First-principles data

DFT (PBEsol) predicts that Sr4As2O (I4/mmm) (on the lattice of Ba4As2O) has an average distance from each atom to its closest neighbor of 2.897 Å and an average distance from the Sr site to its 2 nearest neighbors of 2.857 Å. DFT (PBE) predicts that Sc3C2I (P-3m1) (on the lattice of Y3C2I) has an average distance from each atom to its closest neighbor of 2.594 Å and a mean first-shell distance at the Sc site of 2.495 Å.